Simulation summary

r²SCAN+rVV10 predicts that one H2O molecule on free-standing monolayer h-BN with a triangular 16-atom hole (ten B and six N) whose 12 rim atoms are replaced by O (the relaxed defect's two sides differ, and one is called the upper, at the transition state for passing through) (remark: within the noise) has a harmonic wavenumber of the guest with the sheet held still (8th highest mode) of 71 cm-1 and an imaginary wavenumber along the path with the sheet held still of 42 cm-1.